At the LDA level, a neutral H vacancy (2-fold site) in BaCa2Ti2H14 [I4/mmm] (38-atom cell) shows a theoretical electronic gap between occupied and empty levels of 0.000 eV.

According to MACE-MPA-0 (machine-learned potential), tetragonal Ag1 Cu4 Hf4 Pd3 [#107] has an E_form of -0.42 eV/atom.

According to PBEsol+U, tetragonal uranium oxysulfide [#129] has a maximum local spin moment of 1.712 Bohr magnetons. Experimentally, it has an ordered moment of 2 μB (PbFCl type, for U).

At the HSE level, a substitutional Ta impurity at the Zr site in orthorhombic Al3 Au2 Hf2 Rh1 Zr1 [#38] (1 of 4 replaced) shows a density of electronic states g(E) within roughly 0.4 eV on either side of the Fermi level of 0.363 states/eV per atom.

According to r²SCAN, orthorhombic Co2 Fe9 Mo3 [#38] (remark: doubtful) has a net magnetization of 1.80 Bohr magnetons per atom.

According to GGA-PBEsol, Sn substituting for Ga (next to 3 As and 1 P) in Ga8PAs7 [I-42m] (1 in 16) (remark: doubtful) has an energy of substitution of 1.28 eV.

According to PET-OMat-S (machine-learned potential), neutral antisite Co on the Cr sublattice in tetragonal As1 Co5 Cr1 [#123] (28-atom supercell, elemental reference states) has a ΔEf of 0.65 eV.

At the revTPSS level, a 2D form of aluminum monoselenide shows an IP of 5.39 eV.

According to r²SCAN, TiGa3O6 [R3] has an E_form of -2.31 eV/atom.

At the HSE level, monoclinic N6 Sc1 Y5 (010) [#12] (15.3 Å thick film) shows a theoretical smallest direct gap of 1.124 eV.

At the r²SCAN level, Ti3RhPt2 [P4/mmm] shows a volume of 15.1 Å³ per atom.

According to r²SCAN, monoclinic calcium pyrotantalate [#12] has a theoretical bandgap energy of 5.14 eV.

At the GGA-PBEsol level, a substitutional Al impurity at the Si site (next to 6 Pd and 3 Zr) in trigonal Pd1 Si1 Zr1 [#157] (1 of 9 replaced) shows a density of electronic states g(E) within roughly 0.4 eV on either side of the Fermi level of 0.513 states/eV per atom.

According to r²SCAN+D3(BJ), trigonal Al2 N2 Ti3 V1 (11-20) [#156] (7.3 Å thick film) has a density of electronic states g(E) within roughly 0.2 eV on either side of the Fermi level of 0.593 states/eV per atom.

According to HSE, rhombohedral sodium hydrogen sulfide (11-20) [#160] (6.6 Å thick film) has a theoretical smallest direct gap of 4.102 eV.

According to PBEsol+D3(BJ), neutral antisite Ga on the Al sublattice in orthorhombic Al1 Ga3 P4 [#24] (32-atom supercell, elemental reference states) (remark: doubtful: it includes the strain energy of another functional's geometry) has a ΔEf of 0.27 eV.

At the r²SCAN level, orthorhombic Al2 Co1 Pd1 Pt5 [#42] (remark: doubtful) shows a density of electronic states g(E) within roughly 0.4 eV on either side of the Fermi level of 0.426 states/eV per atom and a spin polarisation of the electronic states near the Fermi level of -18.80 %.

According to rVV10, a neutral S vacancy (site 1 of 4) in W3VS4Se4 [P3m1] (36-atom cell, from the pure elements) has a ΔEf of 3.40 eV.

According to r²SCAN, a substitutional Sb impurity at the Se site in tetragonal tricobalt tetraselenide [#141] (1 of 16 replaced) has an energy of substitution of 1.00 eV.

According to BEEF-vdW, Sc2RuZn2 [I4/mmm] (remark: doubtful) has a density of electronic states g(E) within roughly 0.2 eV on either side of the Fermi level of 0.329 states/eV per atom.

According to GGA-PBEsol, orthorhombic As1 In6 Sb5 (010) [#38] (8.9 Å thick film) has a density of electronic states g(E) within roughly 0.2 eV on either side of the Fermi level of 0.481 states/eV per atom.

According to GGA-PBEsol, a substitutional W impurity at the vanadium site in orthorhombic BVO [#52] (1 of 8 replaced) has a M_tot per cell of 1 Bohr magnetons and a maximum local spin moment of 0.304 Bohr magnetons.

At the r²SCAN+rVV10 level, Pb substituting for Zn in Cu2ZnSnS4 [I-4] (1 in 4) shows a theoretical widest band gap in the vicinity of the Fermi level of 0.367 eV and a theoretical electronic gap between occupied and empty levels of 0.367 eV.

At the r²SCAN+D4 level, a substitutional Tl impurity at the Cd site (site 4 of 4) in monoclinic Cd4 S1 Se7 Zn4 [#6] (1 of 8 replaced) shows a theoretical electronic gap between occupied and empty levels of 0.000 eV.

At the HISS level, a substitutional Cu impurity at the Ga site in chalcopyrite AGSe [#122] (1 of 8 replaced) (remark: doubtful) shows a theoretical widest band gap in the vicinity of the Fermi level of 1.689 eV, a M_tot per cell of 0.250 Bohr magnetons and a maximum local spin moment of 0.060 Bohr magnetons. Experimentally, undoped AgGaSe2 (chalcopyrite, I-42d) has a band gap of 1.8 eV (298 K, direct).

At the HSE level, a neutral P vacancy (next to 6 Hf and 3 Rh) in HfRhP [P31m] (27-atom cell, from the pure elements) (remark: doubtful: it includes the strain energy of another functional's geometry) shows a ΔEf of 4.42 eV.

According to GGA-PBEsol, In10N2AsP3Sb4 [Pm] has a volumetric mass density of 5.639 g/cm^3, an average nearest-neighbor distance of 2.508 Å, an a of 7.286 Å, a unit cell dimension b of 4.213 Å, a cell parameter along the c axis of 17.73 Å and a conventional unit-cell parameter β of 97.83 degrees.

At the r²SCAN level, neutral antisite Au on the Pd sublattice (site 2 of 4) in tetragonal Au2 Cr1 Pd9 [#123] (cell size N_atoms = 24) (remark: not the ground state) shows a density of electronic states g(E) within roughly 0.4 eV on either side of the Fermi level of 1.044 states/eV per atom, a spin polarisation of the electronic states near the Fermi level of 19.97 % and a maximum local spin moment of 3.216 Bohr magnetons.

According to r²SCAN, a substitutional Si impurity at the O site in delafossite PdCoO2 (1 of 14 replaced) has an a of 2.833 Å, a cell parameter along the c axis of 18.31 Å, a mean distance between the dopant and its 4 nearest neighbours of 2.135 Å and a per-atom volume change ΔV/V0 of 3.676 %.

At the r²SCAN level, monoclinic B1 In1 N1 P1 (010) [#8] (7.5 Å thick film) shows an average nearest-neighbor distance of 1.745 Å, a distance between the top and bottom atomic planes of the slab of 7.240 Å and a minimum nearest-neighbour distance of 1.316 Å.

According to HSE, orthorhombic Al5 As8 Ga3 [#25] has a theoretical widest band gap in the vicinity of the Fermi level of 2.038 eV and a theoretical electronic gap between occupied and empty levels of 2.038 eV.

At the rev-vdW-DF2 level, tetragonal Pt7 Sb2 Sn1 (100) [#139] (4.0 Å thick film) shows a density of electronic states g(E) within roughly 0.2 eV on either side of the Fermi level of 0.570 states/eV per atom.